Calculated properties

We ran r2SCAN meta-GGA on wolframite NiWO4 and found that its density is 8.00 g/cm³. When rhombohedral SbI3 (space group R-3) is calculated with GGA-PBE, the net magnetic moment is 0.00 μB per atom. We ran r2SCAN meta-GGA on orthorhombic VW2ReB4 (space group Pmm2) and found that its volume is 9.9 Å³ per atom. We ran r2SCAN meta-GGA on tetragonal Ba2ThMoO6 (space group I4/m) and found that its net magnetic moment is 0.00 μB per atom. When orthorhombic Ti3VFe2P3 (space group Amm2) is calculated with GGA-PBE, the formation energy is -1.06 eV per atom. When cubic BeAl2S4 (space group Fd-3m) is calculated with GGA-PBE, the net magnetic moment is 0.00 μB per atom. We ran PBEsol+DMFT at 600 K with a fixed double counting, paramagnetic on tetragonal LuFe4P2 (space group P42/mnm) (double counting: fixed, kelvin: 600) and found that its paramagnet's gap by DMFT is 0.0 eV, its mass enhancement by DMFT is 2.3, its electronic heat capacity coefficient γ by DMFT, per formula unit is 65.9 mJ/(mol K²), its paramagnet's largest lasting local moment along one axis by DMFT is 1.0 μB and its largest instantaneous local moment along one axis by DMFT is 2.03 μB. We ran r2SCAN meta-GGA on rocksalt CdO and found that its theoretical band gap is 0.10 eV. When it is measured, the optical gap is 2.3 eV.